Computed values

r2SCAN+D3(BJ) gives the (10-10) surface plane of Li3LaAs2 in No. 164 (film 7.5 angstroms in thickness) an ionization energy of 3.82 eV.

OFR2 predicts that Fe2Ir5Ni2 in No. 12 (remark: not the ground state) has a mean density of states in a window of roughly ±0.2 eV centred on EF of 1.175 states/eV per atom, a spin polarization near EF of 2.56 % and a largest local spin magnetic moment μ_spin of 2.809 μB.

DFT (r2SCAN) predicts that the (1 0 0) surface plane of Mg2C3 in No. 58 (film 15.8 angstroms in thickness) has an EA of 3.24 eV.

revTPSS gives a neutral missing Ac atom (v_Ac) in NaAcFeH6 in No. 156 (54-atom host supercell, chemical potentials taken from the elemental phases) (remark: doubtful: it includes the strain energy of another functional's geometry) an E_f of 5.56 eV.

DFT (r2SCAN) gives a neutral Te vacancy (site 4 of 5) in MgHg3ZnTe5 in Cm (30-atom cell) a calculated largest gap near EF of 0.388 eV and a calculated HOMO-LUMO energy gap ΔEHL of 0.388 eV.

hybrid DFT (HSE06) predicts that hexagonal CrSi2 has a calculated electronic band gap of 1.23 eV. When CrSi2 (P6222) is measured, the band gap is 0.35 eV (C40, thermal gap, resistivity and Hall effect).

PBEsol+D3(BJ) predicts that a neutral missing Cd atom (v_Cd) in Cd2HgS2Te in No. 44 (30-atom host supercell, chemical potentials taken from the elemental phases) (remark: doubtful: it includes the strain energy of another functional's geometry) has an E_f of 3.17 eV.

DFT (r2SCAN) gives Nb3C2 in P4/mbm a calculated electronic band gap of 0.00 eV.

DFT (PBEsol) gives the (11-20) surface of BaMoSbO6 in P312 (5.4 Å film) (remark: doubtful) a mean density of states in a window of roughly ±0.2 eV centred on EF of 0.063 states/eV per atom.

WC gives the (1 1 0) surface plane of B2NP in No. 26 (film 12.5 angstroms in thickness) (remark: doubtful: it includes the strain energy of another functional's geometry) a surface energy σ of 0.74 J m⁻².

DFT (r2SCAN) gives Sn-site Bi (Bi_Sn) in SnGeSeTe in No. 9 (1 of 8 replaced) a calculated HOMO-LUMO energy gap ΔEHL of 0.000 eV.

DFT (r2SCAN) predicts that Fe4NiPt5Cu2 in No. 139 has a mean density of states in a window of roughly ±0.4 eV centred on EF of 0.598 states/eV per atom, a spin polarization near EF of -45.19 % and a largest local spin magnetic moment μ_spin of 3.151 μB.

DFT (r2SCAN) predicts that CaRhSn2 in No. 63 has an atomic volume of 22.2 A^3/atom.

r2SCAN+SOC predicts that C substituting for P (next to 4 Nb, 4 P and 1 Ta) in TaNbSi2P2 in P4mm (1 in 16) has a mean density of states in a window of roughly ±0.4 eV centred on EF of 0.220 states/eV per atom.

hybrid DFT (HSE06) predicts that a neutral missing vanadium atom (Va_V) in Nb7V in No. 139 (32-atom simulation cell) has a mean density of states in a window of roughly ±0.4 eV centred on EF of 1.169 states/eV per atom.

r2SCAN+D3(BJ) gives a neutral missing Zr atom (v_Zr) in ZrSn2Se6 in No. 164 (36-atom host supercell, chemical potentials taken from the elemental phases) an E_f of 7.37 eV.

optPBE-vdW predicts that LaCu2Ga3 in No. 191 has a mean density of states in a window of roughly ±0.4 eV centred on EF of 0.344 states/eV per atom.

DFT (PBEsol) gives a (101) film of PtSi (about 8 Å thick, with Co for the outermost Pt) an average distance from each atom to its closest neighbor of 2.285 Å, a separation of the outermost nuclei along the surface normal of 6.945 Å and a nearest-neighbor distance between a substituted site and the rest of the film of 2.166 Å.

DFT (r2SCAN) predicts that Ti substituting for Sc in ScInN2 in Pmc21 (1 in 8) has an a of 3.542 Å, a length of lattice vector b of 6.087 Å, a lattice constant c of 5.525 Å, a doped-site bond distance d_avg, averaged over the 4 nearest neighbours of 1.949 Å and a ΔV/V (per-atom volumes) of -0.275 %.

DFT (r2SCAN) predicts that a film with its surfaces parallel to the (11-20) planes of BaMoF6 (~11 Å thick, indexed on the ordered crystal's axes, outermost F replaced by Br) has a largest local spin magnetic moment μ_spin of 1.320 μB.

vdW-DF2 gives the (1 0 1) surface plane of Li4SSe in No. 123 (film 6.7 angstroms in thickness) an EA of 2.03 eV.

N12 predicts that Ti-site Ta (Ta_Ti) in Zr2TiGa2 in No. 12 (1 of 7 replaced) has a mean density of states in a window of roughly ±0.4 eV centred on EF of 0.965 states/eV per atom.

DFT (PBEsol) gives the (10-11) surface of ZrGe2O6 in P-31m (12.4 Å film) an ionization energy of 7.12 eV.

hybrid DFT (HSE06) gives a neutral missing vanadium atom (Va_V) in a sheet of VPO5 (28-atom host supercell, chemical potentials taken from the elemental phases) an E_f of 13.52 eV.